Computed values

Compound & System & Functional & Remark & C 1s core-level binding energy (CLBE, from the surface's pre-adsorption vacuum level, aligned to one measured peak) [eV] \\
\hline
($\bar{1}$11)-oriented monoclinic HfO$_{2}$ after surface hydroxylation (2.3 × 10¹⁴ terminal and 2.3 × 10¹⁴ bridging OH groups/cm²) & C atom (in C4H11O3Si; bonded to 3 H and C; one of 2 alike) of the adsorbed product of the step O-Si(OEt)3* + H2O → O-Si(OH)(OEt)2* + EtOH (earlier: Si(OEt)4 binds at O-H and loses OEt as EtOH), coverage = 0.76/nm2 & HSE06 ΔSCF on r2SCAN+rVV10 geometries & its lab check passed, but had no case like this; the product may have lower forms & 289.72 \\